First-principles data

Compound	Case	Method	Remark	Stable charge state in the p-type limit (E_F at the top of the 4H-SiC valence band) [e]	Stable defect charge in the n-type limit (E_F = E_CBM) of 4H-SiC [e]
hydrogen interstitial (H_i) in the vicinity of the SiO2–4H-SiC(1-100) interface	amorphous SiO2 layer, 2.3 Å away from interface 1, bonded to 1 oxygen atom(s) when the charge is +1 and 1 when it is -1	r2SCAN	one site in one model; shallow levels aren't counted; probably a metastable form; the H stays a proton, with its electrons on the stack's own atoms; its depth differs with its charge	1	-1